Simulation summary

Task: estimate the rev-vdW-DF2 result for a SiBrI surface species on tetragonal MoSi2(110) with Mo and Si in the outermost layer (remark: some starts fell apart, so it may be short-lived).
Answer: shortest bond from adsorbate Br to surface Mo 2.63 Å, shortest bond from adsorbate Si to surface Si 2.36 Å, shortest bond from adsorbate Si to surface Mo 3.13 Å, shortest bond from adsorbate I to surface Mo 2.81 Å, Br-Si bond length within the adsorbate 2.61 Å and Si-I bond length within the adsorbate 2.86 Å